{"formula": "SnGa2Ag9", "sg": "P4/mmm", "xc": "LDA", "remark": "doubtful", "density of states within about 0.4 eV of the Fermi level [states/eV per atom]": 0.339}
{"formula": "GaCa5", "sg": "P4/mmm", "case": "(1 1 0)-oriented surface, 5.3 Å thick layer", "xc": "vdW-DF3-opt2", "work function [eV]": 3.0}
{"formula": "Hf3Ge3N8", "sg": "C2", "case": "Al substituting for Ge (site 1 of 2), 1 in 6", "xc": "BEEF-vdW", "net spin moment of the cell [μB]": 0.999, "largest spin moment on one atom [μB]": 0.132}
{"formula": "Au2MgBa", "sg": "R-3m", "xc": "PBEsol", "elastic Debye temperature [K]": 177.8}
{"formula": "Ru4Zr5Sc", "sg": "P4/mmm", "case": "(1 1 0)-oriented surface, 9.2 Å thick layer", "xc": "PBEsol", "density of states within about 0.2 eV of the Fermi level [states/eV per atom]": 0.913}
{"formula": "Zn3PtBa", "sg": "I4mm", "case": "(1 0 0)-oriented surface, 4.4 Å thick layer", "xc": "PET-OMAD-S (machine-learned potential)", "remark": "doubtful: the cells may differ in a second way, such as a distortion that only some of them made, so their differences needn't come from the stated change", "surface energy [J/m2]": 0.7}
{"formula": "SnHg2GeAsP3", "sg": "P1", "xc": "MACE-MPA-0+D3(BJ) (machine-learned potential)", "transverse speed of sound in a polycrystal [km/s]": 1.668, "elastic Debye temperature [K]": 193.7}
{"formula": "InAlP2", "sg": "I-42d", "case": "Cd substituting for In, 1 in 8", "xc": "mBJ", "computed widest gap near the Fermi level [eV]": 2.426, "computed gap between filled and empty levels [eV]": 0.000, "experiment": "Al0.5In0.5P (alloy, F-43m): smallest direct gap = 2.61 eV (film, 6e+17 carriers per cm³, p-type cladding layer in laser structure, photoreflectance)"}
{"formula": "Sc9HfAl2", "sg": "P4/mmm", "case": "neutral Al vacancy, 24-atom cell, from the pure elements", "xc": "PET-OMat-S (machine-learned potential)", "defect formation energy [eV]": 3.0}
{"formula": "tetragonal NbSrO3", "case": "(1 0 0)-oriented surface, 5.7 Å thick layer", "xc": "PBEsol+DMFT", "largest lasting moment of a d shell in the paramagnet [μB]": 0.476, "largest instantaneous moment of a d shell [μB]": 1.509, "mass enhancement of the quasiparticles": 1.513}
{"formula": "ZnAu4LaMg2", "sg": "R-3m", "case": "(11-20)-oriented surface, 9.0 Å thick layer", "xc": "r2SCAN", "surface energy [J/m2]": 0.9}
{"formula": "NiRh3Ru4", "sg": "P-6m2", "case": "point defect Fe_Rh (next to 6 Rh and 6 Ru), 8.33% Fe substitution", "xc": "r2SCAN", "density of states within about 0.4 eV of the Fermi level [states/eV per atom]": 1.071, "spin polarisation near the Fermi level [%]": -7.68, "largest spin moment on one atom [μB]": 3.072}
{"formula": "NbLaPO", "sg": "P4/nmm", "xc": "mBEEF", "density of states within about 0.4 eV of the Fermi level [states/eV per atom]": 0.383}
{"formula": "corundum-type vanadium sesquioxide", "xc": "vdW-DF", "density of states within about 0.2 eV of the Fermi level [states/eV per atom]": 0.787, "spin polarisation near the Fermi level [%]": 95.08, "largest spin moment on one atom [μB]": 1.878, "experiment": "ordered moment = 1.2 μB (for V)"}
{"formula": "In2TeSe", "sg": "P-3m1", "case": "two-dimensional crystal, 1L nanosheet", "xc": "r2SCAN+D3(BJ)", "hole mass (harmonic mean over directions) [m_e]": 0.239}
{"formula": "iron metagermanate clinopyroxene", "sg": "C2/c", "case": "(0 0 1)-oriented surface, 7.5 Å thick layer", "xc": "PBEsol", "work function [eV]": 5.0}
{"formula": "IrTiGe", "sg": "Pnma", "xc": "SevenNet-l3i5 (machine-learned potential)", "volume [Å³/atom]": 16}
{"formula": "Rh6BSn4", "sg": "P6_3/mmc", "case": "point defect Ga_B, site fraction 1/4", "xc": "r2SCAN+SOC", "density of states within about 0.4 eV of the Fermi level [states/eV per atom]": 0.293}
{"formula": "VNb2HfC4", "sg": "I4/mmm", "case": "(1 0 0)-oriented surface, 6.6 Å thick layer", "xc": "optPBE-vdW", "work function [eV]": 3.7}
{"formula": "Pd8Mg", "sg": "I4/mmm", "case": "(1 0 0)-oriented surface, 4.1 Å thick layer", "xc": "PBEsol", "work function [eV]": 4.7}
{"formula": "Co3Ta", "sg": "I4/mmm", "xc": "HSE06", "computed band gap [eV]": 0.0}
{"formula": "TaPt2Ni", "sg": "Pmmn", "case": "(100) surface, 11.0 Å film", "xc": "HSE06", "density of states within about 0.2 eV of the Fermi level [states/eV per atom]": 0.303}
{"formula": "Pd2Pt13Al", "sg": "P4/mmm", "case": "far configuration", "xc": "AM05", "density of states within about 0.4 eV of the Fermi level [states/eV per atom]": 1.287}
{"formula": "cesium hexachloroselenate", "sg": "Fm-3m", "case": "(1 1 0)-oriented surface, 10.9 Å thick layer", "xc": "HSE06", "electron affinity [eV]": 3.6}
{"formula": "Pt7Nb", "sg": "C2/m", "case": "point defect V_Pt× (next to 1 Nb and 11 Pt), 32-atom supercell", "xc": "BEEF-vdW", "density of states within about 0.4 eV of the Fermi level [states/eV per atom]": 0.869}
{"formula": "SnPd7P2Te2", "sg": "I4/mmm", "xc": "LDA", "density of states within about 0.4 eV of the Fermi level [states/eV per atom]": 0.398}
{"formula": "MoVTi6C4", "sg": "R3m", "case": "point defect Va_C× (next to 1 Mo, 4 Ti and 1 V), 24-atom supercell", "xc": "r2SCAN", "density of states within about 0.4 eV of the Fermi level [states/eV per atom]": 0.730}
{"formula": "Al3Cu2IrY3", "sg": "P-62m", "xc": "AM05", "density of states within about 0.4 eV of the Fermi level [states/eV per atom]": 0.837}
{"formula": "tetragonal SrTiO3", "sg": "I4/mcm", "case": "Na substituting for Ti, 1 in 8", "xc": "r2SCAN", "net spin moment of the cell [μB]": 2.995, "largest spin moment on one atom [μB]": 0.271}
{"formula": "CuPtNb", "sg": "P-6m2", "xc": "LDA", "remark": "doubtful: it includes the strain energy of another functional's geometry", "energy of formation [eV/atom]": -0.4}
{"formula": "CrIr2", "sg": "P-62m", "xc": "optB86b-vdW", "density of states within about 0.4 eV of the Fermi level [states/eV per atom]": 0.976}
{"formula": "W5V3", "sg": "P4/mmm", "case": "(1 1 0)-oriented surface, 8.7 Å thick layer", "xc": "r2SCAN", "surface energy [J/m2]": 3.3}